Calculated properties

formula & system & theory & shortest P-Ru bond length between adsorbate and surface [Å] \\
\hline
PCl3 adsorbed on Ru(0001), with a full layer of H in fcc hollows & coverage 0.99 per nm², intact & rev-vdW-DF2 & 2.28 \\